Computed values

Within a search for surface states (r2SCAN+rVV10), Ag1 As1 O3 [No. 148] (remark: may differ on a face or cut of like energy) is found to have a theoretical band gap narrowing due to unoccupied surface states of 0.00 eV, a theoretical band gap narrowing due to occupied surface states of 0.00 eV and a theoretical total extent of surface states into the band gap of 0.00 eV.
Within a search for surface states (r2SCAN+rVV10), Ag2 S3 Se1 Sn1 Zn1 [No. 8] (remark: may differ on a face or cut of like energy; a learned potential puts a cut that couldn't be used 0.11 J/m² lower) is found to have a theoretical band gap narrowing due to unoccupied surface states of 0.00 eV, a theoretical band gap narrowing due to occupied surface states of 0.00 eV and a theoretical total extent of surface states into the band gap of 0.00 eV.